First-principles data

formula  symmetry  case  functional  remark  result
CH2NH* → CH2* + NH* on Cu(111)  -  -  optB88-vdW//rev-vdW-DF2  the same calculation in rev-vdW-DF2 missed its lab check  activation barrier relative to the adsorbed reactant 1.63 eV; ETS − E(gas-phase reactant) 0.86 eV
hydrogenated amorphous silicon carbonitride (SiCN:H) with 39% H (modelled as Si36N22C28H54)  -  reaction Si-N + H2 → Si-H + H-N of one molecule with one Si-N bond, at one 1.78 Å bond picked as typical, with the attacked Si bonded to 3 N and 1 C, and the leaving N to 3 Si at angles of 120° and 125° to the bond  transition-state theory on r2SCAN+rVV10  not checked against measurements; the glass is a bond-switching model; other bonds change too; the highest of 3 saddles; a higher saddle may lie on the way; no tunnelling or back reaction  pre-exponential factor including the ZPE term at 900 °C (log10 of the value in s⁻¹) 10.5
bare Si(001)-2×1 surface  -  reaction SiH4(g) → SiH3* + H* (dissociative adsorption; SiH3 goes to the As atom and H to the Si atom) at the two atoms of one dimer (bare Si and bare As), slab model with a 2.36 nm² lateral cell  transition-state theory on HSE06-D3(BJ)//r2SCAN+rVV10  r2SCAN+rVV10 missed its lab check on barriers; its electronic state is in doubt  log10 of the number of barrier crossings per second per free site from the gas at 1 Torr, 400 °C 0.8; log10 of the number of barrier crossings per second per free site from the gas at 1 Torr, 600 °C 1.4; log10 of the number of barrier crossings per second per free site from the gas at 1 Torr, 800 °C 1.8; log10 of the number of barrier crossings per second per free site from the gas at 1 Torr, 1000 °C 2.1
aqueous [SrF(H2O)7]⁺  -  distorted square antiprismatic, singlet  ωB97M-V/SMD//B3LYP-D4 with no outer waters  -  IAO-derived charge on the strontium atom 1.80 e; partial charge of the coordinated fluorine atom in the intrinsic atomic orbital basis -0.87 e; average net charge per water ligand from IAO population analysis 0.01 e; IAO charge on the most positive H 0.424 e
polar Pca2₁ phase of Hf0.5Zr0.5O2 with 6.25 cat.% Gd and compensating vacancies on 1.56% of O sites  -  (001) layer strained biaxially by -2%, random alloy modelled by a single Hf15Zr15Gd2O63 SQS, no domain walls, long axis as 1 and polarization direction as 3, fluorite taken as the nonpolar reference  r²SCAN  not checked against measurements  elastic constant C11 421 GPa; elastic constant C22 387 GPa; elastic constant C33 408 GPa; elastic constant C23 143 GPa; elastic constant C13 135 GPa; elastic constant C12 187 GPa
CC(O)O* on Rh(211)  -  -  r2SCAN+rVV10//rev-vdW-DF2  the same calculation in rev-vdW-DF2 missed its lab check; the slab's lower magnetic state isn't used  ΔE_form with CH4, H2O and H2 gases as the energy reference 2.78 eV
amorphous GaZnO_x (Ga/Zn = 1/1)  -  O atom (bonded to 2 Ga and 1 Zn; 2.81 Å from the defect) at an O vacancy holding one H (charge +1; as H on metal; the missing O was bonded to 2 Ga and 2 Zn; nearest metals Zn at 1.6 Å, Zn at 1.9 Å, Ga at 3.1 Å, Zn at 3.1 Å and Ga at 3.2 Å)  r²SCAN  not checked against measurements; a learned potential made the glass; includes a lasting rearrangement of the glass; without the cell's charged background, about 0.2 eV higher per unit of positive charge; with the core hole its sign may differ  initial-state chemical shift of the O 1s binding energy from its mean in the defect-free film 0.20 eV; O 1s BE shift (initial state only, same atom, defective minus pristine) 0.25 eV
amorphous 5:1:3 indium-gallium-zinc oxide  -  O atom (bonded to 2 In and 1 Ga at 1.83 to 2.20 Å), undefected host, quenched structure no. 1  r²SCAN  such values missed their lab check; a learned potential made the glass  ¹⁷O quadrupole coupling C_Q (eQV_zz/h) 4.49 MHz; electric field gradient asymmetry parameter 0.57
PdHg  P213, No. 198  after r2SCAN structural relaxation  HSE06 + Boltzmann transport with a constant mean free path  not checked against measurements  Δρ⊥/ρ0 (orbital, averaged over three axes, Bλ = 100 T·nm) 2.6 %; Δρ⊥/ρ0 (orbital, averaged over three axes, Bλ = 1000 T·nm) 63 %; three-axis-averaged longitudinal orbital magnetoresistance at Bλ = 100 T·nm 2.0 %; three-axis-averaged longitudinal orbital magnetoresistance at Bλ = 1000 T·nm 42 %
loss of one Cl atom from adsorbed MoCl4 to the Mo(110) surface, leaving MoCl3* and Cl*, at a CH3 precoverage of 7.1 per nm²  -  slab area 1.12 × 10⁻¹⁴ cm² per cell  RPBE//rev-vdW-DF2  -  ETS − E(gas-phase reactant) 1.31 eV; transition-state energy relative to that on the clean surface, both referenced to the gas phase 4.74 eV
CaNi2Si2  I4/mmm, No. 139  -  PBEsol  not checked against measurements  (ρ₀λ)_a, constant mean free path 8.67 ×10⁻¹⁶ Ω m²; (ρ₀λ)_c, constant mean free path 11.1 ×10⁻¹⁶ Ω m²; direction-averaged ρ₀λ product (constant mean free path approximation) 9.34 ×10⁻¹⁶ Ω m²
zinc-blende ZnS(110), with one H2S for each top Zn, a third of them split into SH and H  -  etch step *Zn + *SH + HBr(g) → *Zn-Br + H2S(g) (HBr turning SH into H2S), periodic surface cell, 1.22 nm² in area  rev-vdW-DF2//r2SCAN+rVV10  not checked against measurements; the reference surface relaxed to a lower form  adsorption energy of the unreacted molecule (negative = exothermic) -0.35 eV; overall reaction energy, separated reactants to separated products -0.52 eV; ΔE (separated reactants → separated products, best site) -0.53 eV
hexagonal La2O3  -  Va_O, q = -1, S = 1/2, O site with 6 La neighbors at an average distance of 2.73 Å, approximately C_3v symmetry  r2SCAN on HSE06 geometries  this charge is never the stable one; the defect's images may have set the spin's place  net spin magnetization summed over all La sites 0.55 electrons; net spin magnetization summed over all O sites 0.45 electrons
a-SrTiO3  -  reaction Ti-O + H2O → Ti-OH + H-O of one molecule with one Ti-O bond, minimum encountered when sampling such bonds  r2SCAN+rVV10  this method missed its lab check on reaction energies; a learned potential made the glass; the search is unsure in glasses with a metal; the attacked bond doesn't fully break  E(product) − E(empty glass) − E(free molecule) -1.39 eV
MoS2/WS2/MoS2 trilayer with AbA BcB AbA stacking (bottom to top)  -  stacking notation starts at the bottom, capitals mark anions, common in-plane lattice imposed on the layers  HSE06 on r2SCAN+rVV10 geometries  not checked against measurements  layer 2 character of the conduction-band minimum (bottom layer = 1) 0.00 %; layer 3 character of the conduction-band minimum (bottom layer = 1) 50 %
amorphous SiO2 with a surface OH density of 4.1 nm⁻²  -  Si atom (in C3H9OSi; bonded to O and 2 C, and to O of the surface) of the adsorbed product of the step O-H* + SiMe3(OMe) → O-SiMe2(OMe)* + CH4, adsorption density 0.69 nm⁻²  r2SCAN ΔSCF on r2SCAN+rVV10 geometries  its lab check passed, but had no case like this; one small patch, and a learned potential made the glass; the surface is metastable, as it has a lower form; the product may have lower forms  Si 2p3/2 XPS binding energy referred to the vacuum level of the surface before adsorption and calibrated to a single measured peak 107.37 eV; XPS chemical shift of Si 2p3/2 from the substrate component -1.49 eV; Si 2p3/2 initial-state shift vs. the substrate line -1.47 eV; screening component of the substrate-referenced silicon 2p3/2 binding-energy shift -0.02 eV
amorphous InZnO_x (In/Zn = 5/1)  -  Zn atom (bonded to 4 O at 1.95 to 2.13 Å), undefected host, quenched structure no. 1  r2SCAN with semicore states  such values missed their lab check; a learned potential made the glass  ⁶⁷Zn quadrupolar coupling constant C_Q 21.7 MHz
gas-phase dissociation Al(EtCp)Me2 → AlMe2 + EtCp  -  -  PBE0-D3(BJ)//ωB97X-D3(BJ)  not checked against measurements  bond dissociation energy at 0 K 3.27 eV
an isolated pair of neutral Rh and Hf atoms  -  lowest electronic state found, classical scattering by the repulsive part of the potential, by centre-of-mass energy  scalar-relativistic PBE0  not checked against measurements  diffusion cross section at 100 eV 4.66 Å²; diffusion cross section at 300 eV 3.18 Å²; diffusion cross section at 1000 eV 1.91 Å²; diffusion cross section at 3000 eV 1.08 Å²
(001) silicon with a Si2N2O overlayer  -  Si dangling bond (backed by three Si, a centre of the Pb family) near the interface, 0.8 Å into the Si from interface 1, total charge 0, reaction: Si-H + H′2 → Si-H′ + HH′  r2SCAN+rVV10  one path at one site in one model; the same calculation in HSE06 missed its lab check  energy of the reaction's starting structure, taking the isolated uncharged passivated site plus H2 in vacuum as zero 0.46 eV; ΔETS relative to a lone neutral passivated DB and H2 gas 2.83 eV; product-state energy referenced to the isolated neutral passivated defect and gaseous H2 0.36 eV
4H-SiC  -  B_C-F_C associate, 4H polytype, charge +1, spin 1/2, on the quasi-cubic site of C and the quasi-cubic site of C, about C1 symmetry, nucleus: Si with 4 C at 1.87 to 1.90 Å, 3.12 Å from the atom with the most spin  DD-PBE0 on HSE06 geometries  this charge is never the stable one; the isotropic part lacks core polarization  Si-29 contact hyperfine constant -93.1 MHz; anisotropic HF interaction constant b for ²⁹Si (defined by A∥ = a + 2b) -1.15 MHz
β-Ga2O3  C2/m  Hf on Ga's site, charge +1, on the Ga site with 6 O at 1.94 to 2.07 Å, atom: O with 2 Ga at 1.86 to 1.99 Å and 1 Hf at 2.01 Å, 2.0 Å from the defect  HSE06 ΔSCF on r2SCAN geometries  such values missed their lab check  O 1s BE shift referenced to the same crystallographic site in the pristine host 0.67 eV; O 1s binding energy minus its site-averaged value in the defect-free lattice 0.44 eV
Hf0.5Zr0.5O2:Ti (Pca2₁, Ti on 6.25% of cation sites)  -  (111) layer strained biaxially by +3%, random alloy modelled by a single Hf15Zr15Ti2O64 SQS, no domain walls, long axis as 1 and polarization direction as 3, fluorite taken as the nonpolar reference  LDA  not checked against measurements; linear only in small strains  e31 piezoelectric coefficient -3.85 C/m²; e32 piezoelectric coefficient -2.93 C/m²; e15 piezoelectric coefficient -0.83 C/m²; e24 piezoelectric coefficient 0.78 C/m²
reduced-density amorphous InGaZnO4 (ρ = 4.75 g cm⁻³)  -  O atom (bonded to 3 In; 3.38 Å from the defect) at an O vacancy holding one H (charge -1; as H on metal; the missing O was bonded to 2 In and 1 Zn; nearest metals In at 1.4 Å, In at 2.4 Å, Zn at 2.6 Å, Ga at 3.1 Å and In at 3.7 Å)  r²SCAN  such values missed their lab check; a learned potential made the glass; metals trap two of the electrons, and in HSE06 such forms are almost never as stable as charge +1  ¹⁷O quadrupole coupling C_Q (eQV_zz/h) 5.79 MHz; electric field gradient asymmetry parameter 0.71